DFT results

Calculations on Mo_W in free-standing monolayer 2H-WSe2 under 2% biaxial tensile strain with HSE06 (remark: such sites, shapes and spins missed their lab check) yield a net spin magnetic moment (q = 0) of 0.0 μ_B, a shortest Mo–Se bond length, charge state 0 of 2.53 Å and a Bader charge on Mo (q = 0) of 1.04 e.